First-principles data

Formula; Symmetry; Method; Remark; Formation energy per atom [eV per atom]
orthorhombic NbTa2VO8; Cmm2, no. 35; LDA; doubtful: it includes the strain energy of another functional's geometry; -2.94